First-principles data

Crystal  Symmetry  Functional  Remark  Hole conductivity effective mass (directional harmonic mean) [m_0]
C13H11Br2N2Sb  #8  DFT (LDA)  doubtful  5.067